Calculated properties

crystal & symmetry & functional & result \\
\hline
SrPt2O4 & P-1 & r2SCAN meta-GGA & net spin moment 0.0 Bohr magnetons per atom \\
CaTiN₂ & P4/nmm & r2SCAN meta-GGA & Ti quadrupolar coupling constant CQ (absolute value) 3.19 MHz; position of the highest-frequency peak in the titanium NQR spectrum 0.683 MHz \\